amorphous InGaZnO4 (a-InGaZnO4), O atom (bonded to 1 In and 3 Zn; 3.32 Å from the defect) at interstitial H (charge -1; as a hydroxyl; nearest metals Zn at 2.3 Å, Zn at 2.5 Å, Ga at 2.6 Å, Zn at 2.6 Å and Ga at 2.7 Å) | HSE06 on r²SCAN geometries (remark: such values missed their lab check; a learned potential made the glass; metals trap two of the electrons, and in HSE06 such forms are almost never as stable as charge +1; the sign means little, as η is near 1) | quadrupole coupling C_Q of ¹⁷O: -2.48 MHz